First-principles data

- monoclinic Ca₂SbN₃ [C2/c]: HSE06 mean distance from Sb to its 5 nearest neighbours 2.114 Å